First-principles data

[r2SCAN meta-GGA] amorphous In-Zn oxide (In:Zn = 1:5), In atom (bonded to 4 O; to 5 O without the defect; 2.42 Å from the defect) at an O vacancy (charge +2; the missing O was bonded to 2 In and 2 Zn; nearest metals In at 2.4 Å, In at 2.5 Å, Zn at 2.6 Å, Zn at 2.6 Å and Zn at 3.4 Å) (remark: not checked against measurements; a learned potential made the glass; without the cell's charged background, about 0.2 eV higher per unit of positive charge; with the core hole its sign may differ): initial-state In 1s binding-energy shift (relative to its element's mean in the defect-free film) = 0.50 eV, initial-state In 1s binding-energy shift (relative to the same atom without the defect) = 0.30 eV
[r2SCAN+rVV10] pristine Rh(111), band of the rock of CH3 bonded to Si (mixed with the antisymmetric Si-C stretch of CH3 bonded to Si; the lower in wavenumber of 2 such; 3 modes per cell) at the reacting site after the step SiMe3(NMe2) → SiMe3* + NMe2*, A_cell = 1.0 nm² (remark: the product may have lower forms): share of the named motion in the band = 69 %